Computed values

CuF2 (cupric fluoride) (space group Pbca) (+1% uniaxial deformation along [100]) was studied in r2SCAN+D3(BJ), where its mean transverse strain equals -0.412 %.
InGa2Al3Sb6 (space group P31m) (-2.4% uniaxial deformation along [0001]) was studied in PBE, where its mean transverse strain equals 0.468 %.
Within PBEsol, WTiAl10 (space group P312) (-3% uniaxial deformation along [0001]) is found to have a mean transverse strain of 0.856 %.
Within PBE, HgZnS2 (space group P3m1) (+0.8% uniaxial deformation along [0001]) is found to have a mean transverse strain of -0.247 %.
Si7C (space group P3m1) (+1.6% uniaxial deformation along [11-20]) was studied in PBE, where its mean transverse strain equals -0.359 %.
Within PBEsol, Hf2NbN3 (space group P-3m1) (+3% uniaxial deformation along [0001]) is found to have a mean transverse strain of -0.927 %.
MgSiNSb (space group P3m1) (+1% uniaxial deformation along [0001]) was studied in PBEsol, where its mean transverse strain equals -0.140 %.
Within r2SCAN+D3(BJ), SnW2MoS8 (space group P3m1) (-2% uniaxial strain along [11-20]) is found to have a mean transverse strain of 0.412 %.
LiFeC2O6 (space group R32) (-0.75% uniaxial strain along [0001]) was studied in PBE, where its mean transverse strain equals 0.071 %.
PbSi5Ge6 (space group P3m1) (+1.5% uniaxial deformation along [0001]) was studied in r2SCAN, where its mean transverse strain equals -0.241 %.
Within PBE+D3(BJ), SbNbTe4 (space group P-6m2) (-1.2% uniaxial strain along [1-100]) is found to have a mean transverse strain of 0.316 %.
Ge2VSbTe5 (space group P3m1) (+0.5% uniaxial deformation along [11-20]) was studied in rev-vdW-DF2, where its mean transverse strain equals -0.148 %.